Simulation summary

crystal; space group; case; theory; remark; top zone-centre optical mode [1/cm]
orthorhombic Al5PAsSb3; Imm2, No. 44; -; r2SCAN+D3(BJ); without LO-TO splitting; 400
tetragonal NiNb2; I4/mcm, No. 140; +0.8% (100) biaxial strain; GGA-PBEsol; without LO-TO splitting; 306
trigonal Al2Ga2N3P; P3m1, No. 156; at 5 GPa; r²SCAN; without LO-TO splitting; 744
MgCN2; R-3m; -; PET-OMAD-S (machine-learned potential); without LO-TO splitting; 2123
rhombohedral K2FBr; R-3m, No. 166; -; GGA-PBEsol; without LO-TO splitting; 174
cubic ordered Sr0.75Ba0.25S; Pm-3m, No. 221; -; SevenNet-l3i5+D3(BJ) (machine-learned potential); without LO-TO splitting; 213
monoclinic ZnNiNa2O4; P2/m, No. 10; uniaxial strain ∥ [100]: +1.2%; r²SCAN; without LO-TO splitting; 563
ZnSiN2; R3m; -; GGA-PBEsol; without LO-TO splitting; 999
hexagonal SnAu3CaGe; P-6m2, No. 187; -; r²SCAN; without LO-TO splitting; 168
rhombohedral Al3B2P3As2; R3m, No. 160; -; HSEsol; without LO-TO splitting; 765
tetragonal PtBa3O4; I4/mmm, No. 139; +1% (001) biaxial strain; LDA; without LO-TO splitting; 625
hexagonal Al2PtHf6; P-62m, No. 189; -1% (11-20) biaxial strain; SevenNet-0 (machine-learned potential); without LO-TO splitting; 233